Simulation summary

a free-standing (100) film of 5 cation layers cut from polar orthorhombic (Pca21) Hf0.5Zr0.5O2 (polar axis c, Hf and Zr in alternate planes, bare) was studied in one-shot HSE06 on r2SCAN+rVV10 orbitals and geometries (remark: not checked against measurements; the k-mesh can miss a band edge), where its electron affinity from the bulk CBM at the positive polar surface equals 2.86 eV and its χ (bulk CBM, P⁻ surface) equals 2.99 eV.

Within one-shot HSE06 on r2SCAN+rVV10 orbitals and geometries, a slab model of the antipolar orthorhombic Pbca ZrO2 (010) surface (free-standing, 6 cation layers) (indexed with a = 10.1 Å, b = 5.3 Å, c = 5.1 Å, coverage of 5 H2O per 51 Å² on each surface) (remark: not checked against measurements; some molecules are loosely bound and turn easily; sensitive to the arrangement of H; the k-mesh can miss a band edge) is found to have an EA (bulk band edge, mean of both faces) of 1.81 eV.

Within HSE06 on r2SCAN+rVV10 geometries, a freestanding (011)-oriented monoclinic HfO2 (P21/c) thin film with a thickness of 8 cation layers (no adsorbates) (remark: not checked against measurements; the k-mesh can miss a band edge) is found to have an EA (bulk band edge, mean of both faces) of 1.37 eV.

the 6-cation-layer rutile (P42/mnm) TiO2(100) slab in vacuum (2×2 lateral supercell (A = 54 Å²), top and bottom surfaces each carrying 5 H2O) was studied in one-shot HSE06 on r2SCAN+rVV10 orbitals and geometries (remark: not checked against measurements; some molecules are loosely bound and turn easily; sensitive to the arrangement of H; one-shot gaps come out too wide in this compound; the k-mesh can miss a band edge), where its E_vac − E_CBM averaged over both faces equals 3.04 eV and its calculated VBM–CBM gap (counting any surface states) equals 4.12 eV.

a free-standing (01-12) film of 8 cation layers cut from α (corundum, R-3c) Al2O3 (indexed on a 4.8 × 4.8 × 13.0 Å cell, with 1 H2O taken up on each face per 24 Å² cell) was studied in r2SCAN+rVV10 (remark: not checked against measurements; sensitive to the arrangement of H; the k-mesh can miss a band edge), where its EA (bulk band edge, mean of both faces) equals -0.14 eV.